First-principles data

Bi2 Na1 O6 Sc1 in R3, #146 by TM (remark: doubtful: the cell isn't fully relaxed) => CBM effective mass 0.52 m_0
C₁₀H₈N₂S₂ in P2₁/c, #14, at 6 GPa by r²SCAN+D3(BJ) (remark: doubtful) => CBM effective mass 0.91 m_0